Calculated properties

one Na atom on free-standing monolayer 1H-MoS2 with Nb in place of one Mo was studied in HSE06+rVV10 on r²SCAN+rVV10 geometries (remark: the same calculation in r2SCAN+rVV10 missed its lab check), where its E_sheet + E_free atom − E_sheet+atom at the most stable site equals 3.43 eV, its saddle-point energy for permeation relative to the free atom equals 5.78 eV, its energy at the most stable site relative to an adatom on the pristine sheet equals -1.96 eV and its energy relative to an adatom on the pristine sheet at the transition state for passing through equals 7.25 eV.